Calculated properties

Within transition-state theory on r²SCAN+rVV10, the etch step (*O)3SiF + H2S(g) → (*O)2SiF(SH) + *OH (H2S breaking the Si-O back bond) on amorphous SiO₂ with a surface OH density of 4.1 nm⁻² (at the Si that starts bonded to F at 1.58, O at 1.60, O at 1.61 and O at 1.63 Å, whose 1.63 Å bond breaks, 1.45 nm² cell) (remark: this method missed its lab check on barriers; one patch of a glass that a learned potential made; one site of one small amorphous model; the reference surface relaxed to a lower form; the surface is metastable, as it has a lower form) is found to have a log10 of the reaction rate per free site in s⁻¹ from the gas phase at 1 Torr and 25 °C of -23.2, a log10 of the reaction rate per free site in s⁻¹ from the gas phase at 1 Torr and 250 °C of -12.5, a log10 of the reaction rate per free site in s⁻¹ from the gas phase at 1 Torr and 600 °C of -6.6, a base-10 logarithm of the first-order rate constant in s⁻¹ for reaction of the adsorbed reactant at 25 °C of -19.5, a base-10 logarithm of the first-order rate constant in s⁻¹ for reaction of the adsorbed reactant at 250 °C of -6.2 and a base-10 logarithm of the first-order rate constant in s⁻¹ for reaction of the adsorbed reactant at 600 °C of 0.9. Within transition-state theory on r²SCAN+rVV10, the reaction Si2H6(g) → SiH3* + SiH3* (dissociative adsorption; the two halves go to the two atoms of one dimer) at whichever two nearby dimer atoms give the lowest path (bare Si and bare Si) on 2×1-reconstructed clean Si(001) (2.36 nm² cell) (remark: this method missed its lab check on barriers; a lower path may exist) is found to have a log10 of the reaction rate per free site in s⁻¹ from the gas at 1 Torr and 400 °C of 1.4, a log10 of the reaction rate per free site in s⁻¹ from the gas at 1 Torr and 600 °C of 1.6, a log10 of the reaction rate per free site in s⁻¹ from the gas at 1 Torr and 800 °C of 1.8, a log10 of the reaction rate per free site in s⁻¹ from the gas at 1 Torr and 1000 °C of 1.9, a log₁₀ of the first-order rate constant for reaction from the adsorbed state, in s⁻¹, at 400 °C of 7.7 and a log₁₀ of the first-order rate constant for reaction from the adsorbed state, in s⁻¹, at 600 °C of 8.8. Within transition-state theory on r²SCAN+rVV10, the etch step (*GeF)(*Si)2SiF + HF(g) → (*GeF)(*Si)SiF2 + *SiH (HF breaking the Si-Si back bond) on Si₀.₅Ge₀.₅(100)(2×1) with two F per dimer (one on each atom) (at the Si that starts bonded to F at 1.60, Si at 2.35, Si at 2.36 and Ge at 2.47 Å, whose 2.36 Å bond breaks, 1.22 nm² cell) (remark: this method missed its lab check on barriers; one random arrangement of the alloy) is found to have a log10 of the reaction rate per free site in s⁻¹ from the gas phase at 1 Torr and 25 °C of -13.9, a log10 of the reaction rate per free site in s⁻¹ from the gas phase at 1 Torr and 250 °C of -6.6, a log10 of the reaction rate per free site in s⁻¹ from the gas phase at 1 Torr and 600 °C of -2.7, a base-10 logarithm of the first-order rate constant in s⁻¹ for reaction of the adsorbed reactant at 25 °C of -13.3, a base-10 logarithm of the first-order rate constant in s⁻¹ for reaction of the adsorbed reactant at 250 °C of -2.1 and a base-10 logarithm of the first-order rate constant in s⁻¹ for reaction of the adsorbed reactant at 600 °C of 3.9. Within transition-state theory on HSE06-D3(BJ)//r²SCAN+rVV10, the reaction SiCl4(g) → SiCl3* + Cl* (dissociative adsorption; SiCl3 goes to the C atom and Cl to the Si atom) at an atom of a step's edge and a top atom bonded to it (bare Si and bare C) on otherwise H-covered 4H-SiC(000-1) with bilayer steps (2.62 nm² cell) (remark: r2SCAN+rVV10 missed its lab check on barriers) is found to have a log10 of the reaction rate per free site in s⁻¹ from the gas at 1 Torr and 1100 °C of 3.1, a log10 of the reaction rate per free site in s⁻¹ from the gas at 1 Torr and 1350 °C of 3.0, a log10 of the reaction rate per free site in s⁻¹ from the gas at 1 Torr and 1600 °C of 2.9, a log₁₀ of the first-order rate constant for reaction from the adsorbed state, in s⁻¹, at 1100 °C of 11.6, a log₁₀ of the first-order rate constant for reaction from the adsorbed state, in s⁻¹, at 1350 °C of 11.6 and a log₁₀ of the first-order rate constant for reaction from the adsorbed state, in s⁻¹, at 1600 °C of 11.7. The reaction SiH4(g) + Cl* → H* + SiH3Cl(g) (exchange with a surface group; the two bonds swap partners) at a surface Ge atom on (2×1) phase of Cl-covered Ge(001) (2.56 nm² cell) was studied in transition-state theory on RPBE//r²SCAN+rVV10 (remark: not checked against measurements), where its log10 of the reaction rate per free site in s⁻¹ from the gas at 1 Torr and 300 °C equals -13.9, its log10 of the reaction rate per free site in s⁻¹ from the gas at 1 Torr and 400 °C equals -11.4 and its log10 of the reaction rate per free site in s⁻¹ from the gas at 1 Torr and 500 °C equals -9.5. The reaction GeH4(g) + H* → GeH3* + H2(g) (exchange with a surface group; the molecule's H atom bonds to the surface group's H atom, and the rest of the molecule stays on the surface) at a surface Ga atom on hydrogen-terminated GaN(0001) surface (H on three top atoms in four, 1.05 nm² cell) was studied in transition-state theory on r²SCAN+rVV10 (remark: not checked against measurements), where its log10 of the reaction rate per free site in s⁻¹ from the gas at 1 Torr and 700 °C equals -0.7, its log10 of the reaction rate per free site in s⁻¹ from the gas at 1 Torr and 900 °C equals 0.2, its log10 of the reaction rate per free site in s⁻¹ from the gas at 1 Torr and 1100 °C equals 0.8, its log₁₀ of the first-order rate constant for reaction from the adsorbed state, in s⁻¹, at 700 °C equals 5.0, its log₁₀ of the first-order rate constant for reaction from the adsorbed state, in s⁻¹, at 900 °C equals 6.3 and its log₁₀ of the first-order rate constant for reaction from the adsorbed state, in s⁻¹, at 1100 °C equals 7.2.